[HSE06 with r2SCAN's spin-orbit shift] WSi2N4/PtSe2 van der Waals heterostructure: calculated E_g(PtSe2) = 1.74 eV, calculated E_g(WSi2N4) = 2.73 eV
[r2SCAN+rVV10] TbHg(111)/Se(10-10) junction: shortest nearest-neighbor distance across the interface = 2.81 Å, interfacial dipole energy = -1.71 eV
[r2SCAN+rVV10] Ti5Te4(100)/PbTe(110) junction: shortest nearest-neighbor distance across the interface = 2.76 Å, interfacial dipole energy = -0.443 eV
[r2SCAN+rVV10] Ia-3 Lu2O3(110) on P42/nmc HfO2(100): W_sep = 3.35 J/m², shortest nearest-neighbor distance across the interface = 2.07 Å, interfacial dipole energy = -0.856 eV
[HSE06 with spin–orbit coupling] Ga0.5625In0.4375As–Al0.5625In0.4375As heterointerface, pseudomorphic on In0.9375Al0.0625P(001): CBM of Al0.5625In0.4375As relative to Ga0.5625In0.4375As = 0.582 eV, VBM of Ga0.5625In0.4375As relative to Al0.5625In0.4375As = 0.314 eV, calculated E_g(Ga0.5625In0.4375As) = 0.677 eV, calculated E_g(Al0.5625In0.4375As) = 1.57 eV
[r2SCAN+rVV10] bcc W(110)/Cu(111) junction, lattice match 3: W_sep = 4.20 J/m², shortest nearest-neighbor distance across the interface = 2.49 Å, contact potential difference Φ(W) − Φ(Cu) = 0.246 eV
[r2SCAN+rVV10 with HSE06 band edges] hexagonal GaN(11-20) on a WO3(001) substrate: VBM of GaN relative to WO3 = 1.67 eV, CBM of GaN relative to WO3 = 3.20 eV
[r2SCAN+rVV10] ferroelectric orthorhombic HfO2(100)/LaBO3(101) junction: W_sep = 1.48 J/m², shortest nearest-neighbor distance across the interface = 1.55 Å, interfacial dipole energy = 1.63 eV
[r2SCAN+rVV10] ScNi2(100)/bcc W(100) junction, lattice match 4: W_sep = 4.88 J/m², shortest nearest-neighbor distance across the interface = 2.34 Å, contact potential difference Φ(ScNi2) − Φ(W) = -0.0407 eV
[r2SCAN+rVV10] Na(100)/Lu2Si2O7(110) junction (remark: this method failed a lab check: work of separation): W_sep = 0.493 J/m²
[r2SCAN+rVV10 with HSE06 band edges] CaTe(100) on a SiO2(001) (P4_12_12) substrate: VBM of CaTe relative to SiO2 = 4.46 eV, CBM of CaTe relative to SiO2 = -1.07 eV
[r2SCAN+rVV10] Hf(10-10)/SrCaSn(101) junction, lattice match 2 (remark: this method failed a lab check: work of separation): W_sep = 1.94 J/m²
[r2SCAN+rVV10] cubic GeTe(110)/ZnCl2(010) junction: W_sep = 0.355 J/m², shortest nearest-neighbor distance across the interface = 2.55 Å, interfacial dipole energy = -1.21 eV
[r2SCAN+rVV10 with HSE06 band edges] I4mm BaSrTi2O6(100) [perovskite (110)] on R3m BaTiO3(11-20): VBM of BaSrTi2O6 relative to BaTiO3 = 0.0133 eV, CBM of BaSrTi2O6 relative to BaTiO3 = -0.348 eV
[r²SCAN] La3Ni/a-ZrO2 (remark: a learned potential made the glass; this method failed a lab check: effective work function on HfO₂): effective workfunction Φ_eff = 3.57 eV
[r2SCAN+rVV10] hexagonal NbN(10-10)/LiNbO2(0001) junction (remark: this method failed a lab check: work of separation): W_sep = 1.31 J/m²